Computed values

ordered Hf₀.₇₅Zr₀.₂₅C (#65), uniaxial strain ε = +1.5% along [100]; GGA-PBEsol; electronic density of states near the Fermi level (within about 0.2 eV): 0.146 states/eV per atom; strain energy per atom: 3.597 meV per atom; uniaxial stress σ (positive in tension): 6.332 GPa